* ScAl2N3 [I-4m2]: mBJ (remark: doubtful) hole mass (harmonic mean over directions) 2.019 m_e